Calculated properties

r2SCAN+rVV10 run on cubic perovskite RbPbCl₃ (Pm3̄m) finished: energy of formation = -1.7 eV/atom